Calculated properties

RPBE on r²SCAN geometries gives vacancy-mediated migration of rhenium in trimolybdenum silicide in Pm$\bar{3}$n, cubic (substitutional on the Mo site, paired with V_Mo) (remark: not checked against measurements; activation energies built on it missed their lab check) a 3D migration barrier of 2.83 eV and an E$_{saddle}$,max (solute hops) − E$_{min}$ (solute–vacancy pair) of 2.81 eV.
r²SCAN+rVV10 gives the band of the antisymmetric C-H stretch of CH2 bonded to two C (one mode per cell) at the reacting site after the step O-H* + Ru(EtCp)(dmpd) → O-Ru(EtCp)* + Hdmpd (dmpd = 2,4-dimethylpentadienyl) on hydroxyl-terminated monoclinic HfO$_2$($\bar{1}$11) with 2.3 terminal and 2.3 bridged OH per nm² (1.3 nm² surface cell) (remark: not checked against measurements; the product may have lower forms) an IR intensity per cell with the field normal to the surface of 0.9 km/mol.
r²SCAN on r²SCAN+rVV10 geometries gives a surface Ta atom (bonded to H and 10 Ta, and to C and Al of the adsorbate; level with the adsorbate-free surface's top heavy atom) beside reacted AlMe2(OiPr) (split into C5H12AlO (on Ta) and H (on Ta)) on bare (110)-oriented tantalum surface (surface concentration Γ = 0.81 nm⁻²) (remark: other products may be lower) an atoms-in-molecules (AIM) charge on Ta in the ground state of 0.32 e and a q$_{Bader}$(Ta) with the core hole (hole charge included) of -0.53 e.
RPBE//rev-vdW-DF2 gives CN adsorbed on Al-terminated Ni2Al3(10-11) (remark: the same calculation in rev-vdW-DF2 missed its lab check) a formation energy relative to CH$_4$(g), NH$_3$(g) and H$_2$(g) of 2.33 eV.
DFT-r2SCAN predicts that the O$_\text{F}$–Na$_\text{Ca}$ complex in fluorite calcium fluoride (defect charge +2, Cs point symmetry) (remark: the structure may be metastable in r2SCAN; the structure changed as it relaxed) has a length of the shortest O–F bond at the defect center in a supercell of 72 lattice sites with single-k-point sampling of 1.413 Å, an average Na–F bond length (4 bonds of the defect Na, 72-site supercell, single k-point) of 2.137 Å and a net spin magnetic moment of 0 Bohr magnetons.
ωB97M-V//ωB97X-D3(BJ) predicts that gaseous SeMePh (name: methyl(phenyl)selenium) has a Se 4p character of the orbital vacated on vertical ionization of 64 %, a C 2p character of the orbital vacated on vertical ionization of 33 % and a root-mean-square radius of the orbital emptied on vertical ionisation of 2.2 Å.
RPBE gives a single In adatom at a square-microfacet (A-type) step on the Hf(0001) surface (remark: the same calculation in r2SCAN+rVV10 missed its lab check on barriers; the program warned about an electronic state; the slab's magnetism may be an artefact) an E$_a$ for hopping along the step foot of 0.337 eV, an interlayer hopping barrier E$_a$, upper step edge → lower terrace of 0.701 eV and a ΔE$_{ES}$ for the hopping mechanism, E$_{TS}$(descent) − E$_{TS}$(terrace) of 0.640 eV.
ωB97X-D3(BJ) predicts that the prereactive complex in the gas-phase abstraction reaction of Ti(CH$_3$)Cl$_3$ with SiH$_3$ forming Ti(CH$_3$)Cl$_2$ and SiH$_3$Cl (spin multiplicity 2) has a d(Ti–Cl) for the bond broken by the reaction of 2.19 Å, a titanium-chlorine bond order from Mayer analysis for the bond that the reaction breaks of 1.12, a Si–Cl distance (bond formed in the reaction) of 3.33 Å and a Mayer bond order (MBO) of the Si–Cl bond created during the reaction of 0.03.
HSE06 on r²SCAN geometries predicts that an O atom (bonded to 1 In and 2 Ga; 3.14 Å from the defect) at interstitial H (charge +1; as a hydroxyl; nearest metals Ga at 2.2 Å, Ga at 2.4 Å, Ga at 2.5 Å, In at 2.9 Å and Ga at 3.3 Å) in amorphous In-Ga mixed oxide with a molar In-to-Ga ratio of 1:2 (remark: such values missed their lab check; a learned potential made the glass) has a ¹⁷O NMR quadrupolar coupling parameter C_Q of 4.70 MHz.
HSE06 ΔSCF on r²SCAN+rVV10 geometries predicts that a C atom (in C6H14N; bonded to H, N and 2 C; one of 2 alike) of the adsorbed product of the step SiH3* → SiH2* + H* (earlier: SiH3(NiPr2) dissociates at its bond to NiPr2) on clean wurtzite ZnO(10$\bar{1}$0) (surface concentration Γ = 0.75 nm⁻²) (remark: its lab check passed, but had no case like this; the product may have lower forms) has a C 1s core ionization energy (relative to the vacuum level of the surface with no adsorbate, calibrated using one experimental peak) of 290.07 eV.
rev-vdW-DF2 gives an ordered monolayer of the sulfonic acid C4H10O3S (R-SO3H → RSO3* + H*, R = butyl, H* on a surface anion) on bare monoclinic ZrO2(001) (3.73 molecules per nm², 1 per cell) (remark: not checked against measurements; the surface may rebuild to a lower form) a grafting energy per molecule from the vapour onto the ungrafted surface (favourable when negative) of -2.94 eV and an area-normalized reaction energy with respect to the uncoated substrate and the vapor (negative values favorable) of -11.0 eV/nm².
binary-encounter-Bethe (BEB) theory on Hartree-Fock orbitals with an ωB97M-V threshold predicts that gaseous Pt(CO)3(CNMe) (name: tricarbonyl(methyl isocyanide)platinum) (remark: not checked against measurements) has a total ionisation cross section σ$_{ion}$ for 10 eV electrons of 0.431 Å², a total ionisation cross section σ$_{ion}$ for 12 eV electrons of 1.20 Å², a total ionisation cross section σ$_{ion}$ for 15 eV electrons of 2.63 Å², a total ionisation cross section σ$_{ion}$ for 20 eV electrons of 5.66 Å², a total ionisation cross section σ$_{ion}$ for 30 eV electrons of 11.7 Å² and a total ionisation cross section σ$_{ion}$ for 50 eV electrons of 17.3 Å².